Simulation summary

Cu₂O(100) slab with 5.6 bridge-bonded OH per nm² (native Cu oxide model), (1,3-cyclohexadiene)(p-cymene)ruthenium adsorbed, supercell area of 1.43 nm² by r²SCAN+rVV10 (remark: crowded by its periodic images) -> shortest distance from the molecule's H to the surface's Cu 2.42 Å, Bader net charge of the adsorbate 0.00 e
bare Cu(111), (cyclopentadienyl)tris(dimethylamido)hafnium adsorbed on a full inhibitor layer of acetylacetone (enol) (bound by Hacac → C5H7O2* + ½ H2; 2.7 per nm²), 1.48 nm² cell by r²SCAN+rVV10 (remark: the inhibitors move aside, over an unknown barrier) -> shortest distance from the molecule's H to the surface's Cu 2.67 Å, Hf height of the precursor above the pristine layer's top heavy atom 2.7 Å, Bader net charge of the adsorbate -0.01 e